Computed values

t-HfO2, +2% isotropic strain within the (001) plane / CHGNet 0.3.0 (machine-learned potential) / strain energy: 14.65 meV/atom / mean in-plane stress σ∥ (positive = tensile): 10.04 GPa